Calculated properties

We ran HSE06 hybrid DFT on Be4AlAsSe4 (space group I-4) and found that its calculated minimum direct band gap is 3.04 eV.
We ran vdW-DF-cx on AgCl$_{6}$Cs$_{2}$Y (space group Fm-3m, No. 225) and found that its calculated minimum direct band gap is 4.15 eV.
We ran HSE06 hybrid DFT on BiLiSr (space group P4/nmm, No. 129) and found that its calculated minimum direct band gap is 1.18 eV, its density is 5.74 g/cm3 and its energy above the lowest-energy combination of other phases is 12 meV/atom.
We ran HSE06 hybrid DFT on NaScTi2O6 (space group Pmn21) and found that its calculated minimum direct band gap is 4.30 eV and its density is 4.16 g/cm3.
We ran HSE06 hybrid DFT on BePdF4 (space group I-4) and found that its calculated minimum direct band gap is 3.75 eV.
When CuKS$_{2}$TeTh (space group Cmcm, No. 63) is calculated with HSE06 hybrid DFT, the calculated minimum direct band gap is 2.11 eV.
When La$_{4}$O$_{5}$Te (space group I-4m2, No. 119) is calculated with HSE06 hybrid DFT, the calculated minimum direct band gap is 2.20 eV and the density is 6.22 g/cm3.
When BaBiRb (space group Pnma, No. 62) is calculated with HSE06 hybrid DFT, the calculated minimum direct band gap is 0.70 eV, the density is 5.21 g/cm3 and the energy above the lowest-energy combination of other phases is 71 meV/atom.